DFT results

With r2SCAN meta-GGA, we obtain for the SiO2/4H-SiC(1-100) interface with one nearby Si atom replaced by C (in 4H-SiC, d = 2.0 Å from interface 1, site CN = 4 (C)) (remark: one site in one model; one charge is only metastable; includes a wider rearrangement of the stack; the same calculation in HSE06 missed its lab check) a (+2/+1) charge transition level above the VBM of 4H-SiC of -1.40 eV.